Calculated properties

crystal  symmetry  theory  result  measured
Ta3HgP2S2  P-6m2  r²SCAN  density 9.49 g/cm³; cohesive energy 5.58 eV/atom; states at Fermi level 0.284 per eV per atom  -
Li3IrH6  Im-3m  r²SCAN  density 2.66 g/cm³; energy above competing phases 36 meV/atom; cohesive energy 3.08 eV/atom  -
orthorhombic SnTe  Pnma  r²SCAN+rVV10  density 6.35 g/cm³; energy above competing phases 13 meV/atom; cohesive energy 3.26 eV/atom  SnTe (Fm-3m): density = 6.45 g/cm³ (298 K), cohesive energy = 568 kJ/mol (heats of formation)
rhombohedral CaGe3  R-3m  r²SCAN+rVV10  density 4.69 g/cm³; energy above competing phases 41 meV/atom; cohesive energy 3.99 eV/atom; states at Fermi level 0.09 per eV per atom  -
monoclinic LiCuO2  C2/c  r²SCAN+U  density 4.67 g/cm³; energy above competing phases 25 meV/atom  -
hexagonal TaC  P63/mmc  r²SCAN  density 14.46 g/cm³; energy above competing phases 10 meV/atom; cohesive energy 8.46 eV/atom; states at Fermi level 0.17 per eV per atom  TaC (Fm-3m): cohesive energy = 391 kcal/mol; TaC (cubic, Fm-3m): density = 14.5 g/cm³ (293 K)
SiSe  C2/m  vdW-DF-cx  density 3.54 g/cm³; energy above competing phases 57 meV/atom  -
monoclinic K2Cu2HfTe4  C2/m  r²SCAN  density 5.81 g/cm³; energy above competing phases 6 meV/atom; cohesive energy 3.61 eV/atom  -